PBEsol run on ordered HgAl₀.₅Ga₁.₅Se₂ (Cm, no. 8) (remark: doubtful: the cells may differ in a second way, such as a distortion that only some of them made, so their differences needn't come from the stated change) finished: mean nearest-neighbour (NN) spacing = 2.609 Å
SevenNet-0 (machine-learned potential) run on MnZnSn (P4/nmm, no. 129), constrained to the MnZnGe lattice (remark: without LO-TO splitting) finished: top zone-centre optical mode = 265 cm⁻¹
N12 run on HfZr₃Ti₂N₆ (P3̄m1, no. 164) finished: N(E) within ~0.4 eV of EF = 0.366 states/eV per atom
PBEsol run on SrRh₂Sn₂ (I4/mmm, no. 139) finished: lowest zone-center optical phonon frequency (negative if imaginary) = 89.29 cm⁻¹, phonon contribution to the basal-plane electrical resistivity at 300 K = 25.77 μΩ·cm, phonon resistivity ρph parallel to c at T = 300 K = 12.57 μΩ·cm, electron-phonon coupling constant λ = 0.239, electron mean free path λ (300 K) = 11.81 nm